Q: What does TASK give for a Si vacancy near the interface of SiO2 on Si(001) under 1.5% biaxial tension (7.6 Å from interface 1 into the Si, bonded to 4 Si atoms) (remark: one site in one model; one charge is only metastable; the defect moves or rebonds away from this site; the same calculation in HSE06 missed its lab check)?
A: The thermodynamic transition level ε(-1/-2) relative to the Si valence band maximum is 0.76 eV.